Calculated properties

compound; space group; method; shear modulus [GPa]; modulus of elasticity [GPa]
hafnium silicide Hf2Si; I4/mcm, #140; DFT-LDA; 107; 262